First-principles data

Crystal; Functional; ΔEf [eV per atom]
cubic perovskite rubidium lead trichloride; r²SCAN; -1.70